ordered In0.5Al1.5O3 [No. 146] | DFT-r2SCAN | crystallographic density D_x: 5.14 g/cm³ | E_compound − E_competing phases: 62 meV/atom | cohesive energy per atom: 5.90 eV/atom
K5NaHg3PbSn2 [Amm2] | HSE06 with spin-orbit coupling | E_g,dir − E_g (HSE06+SOC): 0.23 eV | HSE06 band gap reduction due to spin-orbit coupling: -0.06 eV | energy gap E_g from HSE06 neglecting spin-orbit interaction: 0.10 eV
Mn13Ir7 [No. 83] | DFT-r2SCAN | largest site-resolved magnetic moment: 3.71 μB | volume magnetization μ_0M: 0.49 T | abs((N_↑ − N_↓)/(N_↑ + N_↓)) at E_F: 36 % | energy of the lowest non-ferromagnetic order relative to the ferromagnetic state: -390 meV per magnetic atom
YMn3C [No. 221] | DFT-r2SCAN | largest site-resolved magnetic moment: 3.00 μB | volume magnetization μ_0M: 0.00 T | abs((N_↑ − N_↓)/(N_↑ + N_↓)) at E_F: 0.00 % | energy of the lowest non-ferromagnetic order relative to the ferromagnetic state: -48.2 meV per magnetic atom
MnScTiO5 [No. 99] | r2SCAN+U (remark: the magnetic order is undecided) | largest site-resolved magnetic moment: 3.98 μB | volume magnetization μ_0M: 0.44 T | abs((N_↑ − N_↓)/(N_↑ + N_↓)) at E_F: 100 % | energy of the lowest non-ferromagnetic order relative to the ferromagnetic state: 0.0 meV per magnetic atom
InGeO [P42/mcm] | r2SCAN+rVV10 | formation energy per atom: -1.0 eV/atom
PtWSe4 [No. 156] | r2SCAN+rVV10 | net magnetization: 0.0 Bohr magnetons per atom
Cs2KLi2I5 [C2/m] | diffusion Monte Carlo on cohesion (with LDA's fixed nodes) | DMC cohesive energy: 2.94 eV/atom
As2PoTe2 [R-3m] | r2SCAN+D4 | net magnetization: 0.0 Bohr magnetons per atom
Cs2TlMnCl6 [No. 123] | r2SCAN+rVV10 | largest site-resolved magnetic moment: 4.18 μB | volume magnetization μ_0M: 0.00 T | abs((N_↑ − N_↓)/(N_↑ + N_↓)) at E_F: 0.00 % | energy of the lowest non-ferromagnetic order relative to the ferromagnetic state: -11 meV per magnetic atom
ZnFeO2 [Cm] | r2SCAN+U | largest site-resolved magnetic moment: 3.28 μB | volume magnetization μ_0M: 0.00 T | energy of the lowest non-ferromagnetic order relative to the ferromagnetic state: -72 meV per magnetic atom
Ag3InHfO5 [No. 11] | DFT-r2SCAN | crystallographic density D_x: 6.53 g/cm³ | E_compound − E_competing phases: 179 meV/atom | cohesive energy per atom: 4.66 eV/atom